Simulation summary

Crystal & Symmetry & Functional & Hole effective mass m$_{h}$* in the (001) plane [m_e] & Hole effective mass along the c axis [m_e] \\
\hline
potassium lead neptunium sulfide (K$_{2}$PbNp$_{3}$S$_{8}$) & R3m, No. 160 & r²SCAN+rVV10 & 15 & 27 \\
Ba$_{3}$Bi$_{2}$ intermetallic & I$\bar{4}$2d, No. 122 & r²SCAN+rVV10 & 0.51 & 1.1 \\